At the DFT (r2SCAN) level, B1 rubidium fluoride shows a formation energy per atom of -2.9 eV per atom. Experimentally, it has a formation enthalpy of -549 kJ/mol (298 K).
According to DFT (r2SCAN), Au2Ga2SiO4 (P1) has a formation energy per atom of -1.7 eV per atom.
At the DFT (r2SCAN) level, PmScSiO5 (P4/nmm) shows a formation energy per atom of -3.3 eV per atom.
According to r2SCAN+U, CrTiMoO6 (P42nm) has a formation energy per atom of -2.5 eV per atom.